We ran DFT-PBE on IrRu2 (C2/m) and found that its density of states within about 0.2 eV of the Fermi level is 0.872 states/eV per atom.

When the (11-20) surface of RuCo (R-3m) (9.0 Å film) is calculated with DFT (r2SCAN), the density of states within about 0.2 eV of the Fermi level is 1.141 states/eV per atom, the spin polarisation near the Fermi level is -13.60 % and the largest spin moment on one atom is 1.903 μB.

When a neutral beryllium vacancy in LiBe2 (Fd-3m) (48-atom cell, Be-rich) is calculated with DFT-PBE, the formation energy is 1.33 eV.

We ran PW91 on a neutral native indium interstitial in ordered In0.5Al0.25Ga0.25N (Pm) (32-atom cell, from the pure elements) (remark: doubtful: it includes the strain energy of another functional's geometry) and found that its formation energy is 8.76 eV.